Computed values

Q: What does RS-DDH give for tilasite (CaMgAsO4F) (at 4 gigapascals)?
A: The calculated band gap is 8.20 eV.

Q: What does r²SCAN+SOC give for rhombohedral Hf3Mo2WN6 in R32, #155?
A: The calculated band gap is 0.00 eV.

Q: What does HSE06+D3 give for LaFBr2 in P63/mmc?
A: The calculated band gap is 5.11 eV.

Q: What does N12 give for orthorhombic mercuric selenide in Pmmn, #59?
A: The calculated band gap is 0.00 eV.
In the lab, HgSe (F-43m) shows a band gap of 0.0 eV (zero-gap material).

Q: What does HSE06 hybrid DFT give for orthorhombic CsRbLi4As2 in Pmm2, #25?
A: The calculated band gap is 1.25 eV.

Q: What does PBEsol+SOC give for tetragonal Mg4Mn4SnSi2Ge in I4mm, #107?
A: The calculated band gap is 0.00 eV.

Q: What does DFT (PBEsol) give for ZnNi4AlP in P4/mmm?
A: The calculated band gap is 0.00 eV.

Task: estimate the GW (G₀W₀@r²SCAN) result for CaCd2ZnSe4 in R3m.
Answer: calculated band gap 1.94 eV

Q: What does r²SCAN-L give for Na2TlSbSe4 in I-42m (on the lattice of Na2TlPSe4)?
A: The calculated band gap is 1.66 eV.

Task: estimate the DFT-LDA result for NaPS in P21/m.
Answer: calculated band gap 0.00 eV

Q: What does r²SCAN+D3(BJ) give for Bi2P2Te4IBr3 in Cm?
A: The calculated band gap is 0.60 eV.

Q: What does DFT (PBEsol) give for monoclinic Cs2H2SSe in Pm, #6?
A: The calculated band gap is 2.82 eV.

Task: estimate the AM05 result for tetragonal Ge13C in I-4m2, #119 (biaxially strained by +2% in the (001) plane, cell otherwise fixed).
Answer: calculated band gap 0.00 eV

Q: What does DFT (PBEsol) give for chalcopyrite zinc tin diphosphide in I-42d, #122?
A: The calculated band gap is 0.80 eV.
Experimentally, it has a band gap of 1.66 eV.

Task: estimate the rMGGAC result for rhombohedral BaSb2O4 in R-3m, #166.
Answer: calculated band gap 2.45 eV

Task: estimate the HSE06 hybrid DFT result for hexagonal Ag3B in P6_322, #182.
Answer: calculated band gap 0.00 eV